DFT results

Crystal & System & Method & Average in-plane Young's modulus of the sheet [N/m] \\
\hline
HfSSe & freestanding sheet & PBE & 71.63 \\